Compound & Symmetry & System & Method & Remark & Result \\
\hline
amorphous HfO2 on amorphous InGaZn4O7 & - & O atom (bonded to 3 Zn at 1.91 to 2.07 Å and 1 Ga at 1.94 Å; 2.8 Å into the amorphous InGaZn4O7 from the interface) in a stack & PBEsol ΔSCF on HSE06 geometries & atoms' shifts narrowly missed their lab check; one small model of the interface & core-level O 1s binding-energy shift (relative to the mean line inside the amorphous InGaZn4O7) -0.09 eV; initial-state part of the O 1s shift (relative to the mean line inside the amorphous InGaZn4O7) -0.26 eV; final-state (screening) part of the O 1s shift (relative to the mean line inside the amorphous InGaZn4O7) 0.17 eV \\
amorphous Al2O3 between TiN(001) electrodes & - & O atom (bonded to 3 Al at 1.76 to 1.92 Å; 4.1 Å into the amorphous Al2O3 from the electrode's outer plane) in a stack & LAK ΔSCF on r2SCAN geometries & atoms' shifts narrowly missed their lab check; one small model of the interface; the stack has a lower, rebuilt form; the shift's zero is unsure by a few tenths of an eV & core-level O 1s binding-energy shift (relative to the mean line 3 to 5.5 Å from the metal in the amorphous Al2O3) -0.49 eV \\
monoclinic HfO2 & P21/c & Si on Hf's site next to interstitial N, charge +3, atom: O with 1 N at 1.39 Å and 2 Hf at 2.18 to 2.37 Å, 1.4 Å from the defect & HSE06 ΔSCF on r2SCAN geometries & such values missed their lab check & core-level O 1s binding-energy shift (relative to the same site in the perfect crystal) 3.06 eV; core-level O 1s binding-energy shift (relative to the mean over O's sites in the perfect crystal) 2.80 eV \\
InGaZnO$_{4}$ (amorphous, 6.9 surface OH per nm²) & - & O atom (in HMoO3; bonded to Mo, and to Ga of the surface) of the adsorbed product of the step O-MoO2Cl* + H2O → O-MoO2(OH)* + HCl (earlier: MoO2Cl2 binds at O-H and loses Cl as HCl), surface concentration Γ = 0.86 nm⁻² & r2SCAN ΔSCF on r2SCAN+rVV10 geometries & not checked against measurements; one small patch, and a learned potential made the glass; the surface is metastable, as it has a lower form; the product may have lower forms & core-level O 1s binding-energy shift (relative to O bonded to Mo in gaseous MoO2Cl2) -2.32 eV; initial-state part of the O 1s shift (relative to O bonded to Mo in gaseous MoO2Cl2) -1.17 eV; final-state (screening) part of the O 1s shift (relative to O bonded to Mo in gaseous MoO2Cl2) -1.15 eV \\